Computed values

| compound | symmetry | system | theory | remark | result |
|---|---|---|---|---|---|
| (100)-oriented Si slab with a 2×1 reconstruction and every dimer atom singly terminated by Br | - | one impact of a neutral 15 eV Ar atom, incident along the normal, aimed at a point 0.1 Å from the middle of the widest gap between the top atoms, on a line that passes 1.90 Å from Si 1.2 Å below the top and 0.15 Å from Si 2.5 Å below the top, slab at 0 K | r2SCAN | not checked against measurements; a longer run might end differently; one trajectory, not a mean; too near zero to tell its sign | lasting energy change (of the relaxed slab holding the Ar and whatever left it, at rest, over the untouched slab and the free projectile) -0.06 eV |
| [WO$_2$(OH)$_2$(H$_2$O)$_2$](aq) + H⁺(aq) + Cl⁻(aq) = [WO$_2$Cl(OH)(H$_2$O)$_2$](aq) + H$_2$O | - | - | DLPNO-CCSD(T)/CBS//B3LYP-D4 plus ωB97M-V/SMD solvation with no outer waters and a literature proton hydration energy | not checked against measurements, and ωB97M-V/SMD's mean absolute error on binding constants is 8.1 log units | log10 of the equilibrium constant at 25 °C 6.9 |
| amorphous SiO$_2$ with 4.1×10¹⁴ OH/cm² | - | reaction [C2H2N3]* + MoCl5 → Cl* + [C2H2N3]MoCl4 at a full inhibitor layer of 1,2,4-triazole (bound by triazole + OH* → C2H2N3* + H2O; 3.4 per nm²), less one molecule per cell,, supercell area 1.45 nm², p$_{gas}$ = 10 Pa | transition-state theory on r2SCAN+rVV10 | not checked against measurements; a higher saddle may lie on the way; an unconfirmed saddle; one patch of a glass that a learned potential made; the slab has a lower form; with estimated vibrations | log10 of the prefactor of the reaction from the adsorbed state in s⁻¹ (400 °C) 13.2 |
| Ge(110):H | - | reaction BCl3(g) + H* → BCl2* + HCl(g) (exchange with a surface group; the two bonds swap partners) at a surface Ge atom, A = 1.36 nm² per surface cell | r2SCAN+rVV10 | - | length of the new B-Ge bond in the product 2.06 Å |
| aqueous reaction in which H$_2$O$_2$ oxidizes the germanium cluster model Ge(GeH$_3$)$_3$-H at its Ge–H bond | - | one-step oxidation, [etchant] = 1 M, 3 extra explicit H2O | B3LYP-D4/C-PCM | this method missed its lab check; B3LYP-D4 and ωB97M-V disagree, so the saddle may be misplaced; ωB97M-V's barriers for Ge and SiGe are far above those from measured etch rates | Gibbs energy rise at 25 °C (between the two points that set ωB97M-V's barrier) 108.8 kJ/mol |
| GaN | P63mc | interstitial Na at the extrinsic stacking fault on (0001), charge +1 | r2SCAN | - | Bader charge of Na (on the lowest site in or beside the fault) 0.79 e; distance from Na to its nearest atom (on the lowest site in or beside the fault) 2.131 Å; Bader charge of Na (far from the fault) 0.79 e; distance from Na to its nearest atom (far from the fault) 2.131 Å |
| amorphous InGaZnO4 with 6.9 OH per nm² | - | reaction O-H* + AlMe3 → O-AlMe2* + CH4 (first ligand exchange), 1.16 nm² cell | transition-state theory on ωB97M-V//r2SCAN+rVV10 | r2SCAN+rVV10 missed its lab check on barriers; one patch of a glass that a learned potential made | log10 of the rate constant of crossing the barrier in s⁻¹ (from the adsorbed state, 100 °C) 6.1; log10 of the rate constant of crossing the barrier in s⁻¹ (from the adsorbed state, 200 °C) 7.5; log10 of the rate constant of crossing the barrier in s⁻¹ (from the adsorbed state, 300 °C) 8.3; log10 of the rate constant of crossing the barrier in s⁻¹ (from the adsorbed state, 400 °C) 9.0 |
| O vacancy near the o-Hf$_{0.5}$Zr$_{0.5}$O$_2$(100)/a-SiO$_2$ interface | - | 5.7 Å into the amorphous SiO2 from interface 1, at a site bonded to 2 Si, Fermi level at the VBM of orthorhombic Hf0.5Zr0.5O2, against O2 molecules | HSE06 | one site in one model; includes a wider rearrangement of the stack; not converged with the cell's size; not checked against measurements | formation energy (charge +2) -0.97 eV; formation energy (charge +1) 2.41 eV |
| monoclinic ZrO$_2$($\bar{1}$11), hydroxylated (4.5 bridging OH per nm²) | - | reaction O-[C4H12NSi]* + Zr(NMe2)4 → O-Zr(NMe2)3* + [C4H12NSi]NMe2* (Zr(NMe2)4 = tetrakis(dimethylamido)zirconium) at a full inhibitor layer of bis(dimethylamino)dimethylsilane (bound by SiMe2(NMe2)2 + H* → SiC4H12N* + C2H7N; 2.3 per nm²), supercell area 1.33 nm², p$_{gas}$ = 10 Pa | transition-state theory on optB88-vdW//r2SCAN+rVV10 | not checked against measurements; from a constrained structure, not a true saddle; the reference layer relaxed to a lower form; with estimated vibrations | Arrhenius activation energy of the reaction from the adsorbed state (250 °C) 3.99 eV; log10 of the rate constant of the reaction from the adsorbed state in s⁻¹ (250 °C) -31.6; log10 of the reaction probability per collision (250 °C) -43.8 |
| monoclinic ZrO$_2$, space group P21/c, with Ti substituted on 6.25% of the cation sublattice | - | in-plane lattice fixed to the polar phase's (001) plane at +1% biaxial strain, most stable orientation of this phase, one Zr$_{30}$Ti$_2$O$_{64}$ special quasirandom structure | r2SCAN+rVV10 | not checked against measurements | mean static permittivity (at fixed strain) 22.0; static permittivity normal to the film (at fixed strain, with its long axis along the film's normal and its twofold axis in the film's plane) 17.7; mean optical permittivity 5.03; lowest principal static permittivity (at fixed strain) 17.2; middle principal static permittivity (at fixed strain) 24.1; highest principal static permittivity (at fixed strain) 24.8 |
| oxygen interstitial solute in the (103)[010] symmetric tilt grain boundary of MoSi$_2$ with the C11b structure | - | solute coverage of one atom per 0.99 nm² | RPBE | not checked against measurements | segregation energy from an interstitial site in bulk MoSi2 (negative if bound) (most stable site) -1.17 eV |
| the gas-phase dissociative electron attachment e⁻ + InMe2(hfac) → InMe(hfac) + CH3⁻ | - | hfac: hexafluoroacetylacetonato | PBE0-D3(BJ)//ωB97X-D3(BJ) | not checked against measurements | thermochemical threshold energy at 0 K 2.80 eV |
| orthorhombic tritantalum pentanitride | - | W substitutional on Ta (W$_{\mathrm{Ta}}$), Wyckoff position 8f, coordinated by 6 N at 2.09 Å on average, μ_W − μ_W(element) = 0 eV and μ_Ta − μ_Ta(element) = -1.68 eV | r2SCAN with HSE06 band edges | not checked against measurements | formation energy with Fermi level at valence band top (charge +1) -1.01 eV; formation energy with Fermi level at valence band top (charge 0) 1.11 eV; formation energy with Fermi level at valence band top (charge -1) 3.46 eV; formation energy with Fermi level at valence band top (charge -2) 5.85 eV; formation energy with Fermi level in mid gap 0.12 eV |
| Mn_W defect in a free-standing 2H-WS$_2$ monolayer | - | - | HSE06 | a hybrid suits the metal reservoir poorly; a lower bound, as the guest's own compounds aren't counted; not checked against measurements | formation energy when neutral (W-rich, with Mn from α-Mn) 2.80 eV; formation energy when neutral (S-rich, with Mn from α-Mn) 0.05 eV |
| N on O's site in amorphous In-Ga oxide (In:Ga = 2:1) | - | at an O site originally bonded to Ga at 1.85 Å, Ga at 1.87 Å, In at 2.30 Å | HSE06 | a learned potential made the glass; not checked against measurements, and a related check on crystals missed; one site in one model; may include the glass's own relaxation | transition level above valence band (+1/-1) 1.91 eV |
| wurtzite ZnO with Li on 25% of the cation sites and In on 25% of the cation sites | - | stress-free, one quasi-random Zn24Li12In12O48 cell, single domain | PBEsol | the same calculation in r2SCAN+rVV10 missed its lab check; the gap is narrow, which makes responses unsure | piezoelectric constant d33 39.0 pm/V; piezoelectric constant d31 -15.9 pm/V; piezoelectric constant d15 -15.6 pm/V; piezoelectric constant d33,f of a clamped film (along c) 16.77 pm/V |
| HfF4(100) with one added HfF4 unit | - | reaction Hf* + 4 F* + HI(g) → HfF3I(g) + HF(g) at the added Hf atom (originally bonded to 6 F), 1.52 nm² cell | rev-vdW-DF2//r2SCAN+rVV10 | r2SCAN+rVV10 missed its lab check on which materials etch | overall reaction energy per atom removed 1.75 eV |
| Ru(0001) with 1 ML of H in fcc sites | - | O atom (in H2O2; bonded to H and O, and to Ru of the surface) of reacted O3 (split into H2O2 (with H2 from the slab, on Ru) and O (on Ru)), surface coverage 0.99 nm⁻² | r2SCAN on r2SCAN+rVV10 geometries | other products may be lower | Bader charge of O (ground state) -0.69 e; Bader charge of O (with the core hole, counting its charge) -0.55 e; adsorbate's gain of Bader electrons with the core hole (which overstates the charge transfer) 0.68 |
| Al self-diffusion along the Σ13 (510)[001] symmetric tilt grain boundary in fcc Al | - | - | PBEsol | the same calculation in r2SCAN missed its lab check | formation energy of the Al vacancy 0.27 eV; formation energy of the Al self-interstitial 0.17 eV |
| isolated F⁰–In⁰ atom pair | - | energy: CM frame, scattering: classical, potential: repulsive part, state: lowest found | scalar-relativistic r2SCAN | not checked against measurements | momentum-transfer cross section (at 100 eV) 3.19 Å²; momentum-transfer cross section (at 300 eV) 1.88 Å²; momentum-transfer cross section (at 1000 eV) 0.933 Å²; momentum-transfer cross section (at 3000 eV) 0.432 Å² |
| α-aluminum(III) oxide | - | Ga substitutional on Al (Ga$_{\mathrm{Al}}$), charge +1, spin 1/2, about C1 symmetry, nucleus: Ga with 5 O at 1.83 to 2.04 Å, part of the defect, 2.4 Å from the atom with the most spin | r2SCAN on HSE06 geometries | the isotropic part lacks core polarization; in a test radical the isotropic part was over 25% off the all-electron value | isotropic ⁶⁹Ga hyperfine coupling a -50.4 MHz; axial ⁶⁹Ga hyperfine coupling b (A∥ = a + 2b) 1.29 MHz |
| GaAs (F-43m) with Cd on 3.7% of the Ga sites (8.1×10²⁰ cm⁻³) | - | periodic array of neutral dopants, at the undoped r2SCAN lattice | r2SCAN | - | mean linear lattice strain if the cell were freed 0.253 %; linear lattice strain per dopant density 3.11 Å³ |
| isolated Cl⁰–Ir⁰ atom pair | - | lowest electronic state found, relative to the separated-atom limit | scalar-relativistic MP2 | not checked against measurements | interaction energy (0.4 Å apart) 3532.9 eV; interaction energy (0.45 Å apart) 2490.8 eV; interaction energy (0.5 Å apart) 1793.1 eV; interaction energy (0.6 Å apart) 993.0 eV; interaction energy (0.7 Å apart) 585.8 eV; interaction energy (0.8 Å apart) 353.4 eV |
| CH$_2$CCH$_2$/Cu(111) adsorption system | - | - | optB88-vdW//rev-vdW-DF2 | the same calculation in rev-vdW-DF2 missed its lab check on binding energies | harmonic free energy of adsorption at 10 Pa (200 °C) 0.67 eV; harmonic free energy of adsorption at 10 Pa (300 °C) 0.93 eV; harmonic free energy of adsorption at 10 Pa (400 °C) 1.18 eV |